{"formula": "silicon nitride", "sg": "No. 176", "case": "(10-10) cleavage through a layer of interstitial H, β-Si3N4 structure, H areal density 9.06 nm⁻² (2 per primitive 2D cell), charge-neutral cell, cleaved at an interlayer spacing of 1.24 Å, both surfaces Si-terminated", "xc": "HSE06 on r²SCAN geometries", "remark": "not checked against measurements; may depend on the slab's thickness", "relaxed ΔW_sep per H atom (bulk-to-surface E_seg, negative if embrittling) [eV]": -1.85, "relative change in relaxed W_sep vs. the pure crystal [%]": -55.7, "relaxed cleavage energy (sum over both faces) [J/m²]": 2.13}